Simulation summary

Task: estimate the r²SCAN result for V<sub>2</sub>FePd<sub>6</sub> intermetallic in Fmmm.
Answer: bulk modulus K 173 GPa

Q: What does r2SCAN+rVV10 give for La<sub>7</sub>SiBi<sub>2</sub>N<sub>2</sub> in I4/mmm?
A: The plasma energy is 3.15 eV, the root-mean-square Fermi velocity is 3.74 ×10⁵ m/s, the bulk resistivity × electron mean free path is 19.9 ×10⁻¹⁶ Ω m², the ħω_p,min is 1.45 eV, the largest principal plasma frequency is 3.72 eV and the ρ × λ (best axis) is 14.5 ×10⁻¹⁶ Ω m².

Task: estimate the r2SCAN+U result for RaSrCo2O6 in Amm2.
Answer: average volume per atom 13 A^3/atom

Q: What does r²SCAN give for Pd4Al3Ge in R3?
A: The volume-normalized absorption cross section of a small nanosphere in water (400–700 nm) is 14 μm²/μm³ and the volume-normalized absorption cross section of a small nanosphere in water (700–1350 nm) is 4.4 μm²/μm³.